Simulation summary

initially adsorbate-free Al(111) slab with H added at an areal density of 10.9 nm⁻², recoil ejection of AlH from the surface, collective outward surface-normal kick of AlH, 3 Al-Al and 3 Al-H substrate bonds, Al 1.58 Å below the highest atom, 0.83 nm² cell, 0 K by r2SCAN => mean partial charge from Bader analysis on the hydrogen attached to it before momentum transfer -0.82 e